Computed values

Ta5V2 in R-3m / r2SCAN+D3(BJ)-ATM / cell volume per atom 16.6 A^3/atom
ordered WS1.5Te0.5 in Imm2 / rVV10 / cell volume per atom 20.8 A^3/atom